MnGa4 (Im-3m, #229) (+1.2% biaxial strain in the (001) plane) was studied in DFT (PBE) (remark: doubtful), where its DOS within ~0.4 eV of EF equals 0.300 states/eV per atom.

Within revTPSS, Mg10TlIn (C2) (-2.4% biaxial strain in the (001) plane) is found to have a DOS within ~0.4 eV of EF of 0.387 states/eV per atom.

Nb8C3N5 (Amm2, #38) was studied in r2SCAN+rVV10, where its DOS within ~0.4 eV of EF equals 0.402 states/eV per atom.

Within WC+SOC, copper is found to have a DOS within ~0.4 eV of EF of 0.307 states/eV per atom.

W2Sn2S7Se (Pm, #6) was studied in DFT (PBE), where its DOS within ~0.4 eV of EF equals 0.334 states/eV per atom.

Within DFT (PBEsol), Ag6TeSe5 (P3m1, #156) (+1.5% uniaxial strain along [0001]) is found to have a DOS within ~0.4 eV of EF of 0.336 states/eV per atom, a strain energy Es of 1.091 meV per atom and a uniaxial stress (tension positive) of 1.014 GPa.

WSiC2 (P3m1) (-1.5% uniaxial strain along [11-20]) was studied in r2SCAN meta-GGA, where its DOS within ~0.4 eV of EF equals 0.314 states/eV per atom.

SbB5P6 (Amm2, #38) was studied in PBE+D3(BJ), where its DOS within ~0.4 eV of EF equals 0.283 states/eV per atom.